DFT (PBE) run on B2 NiMn (Pm-3m) (remark: without LO-TO splitting) finished: highest zone-center phonon frequency = 242 cm-1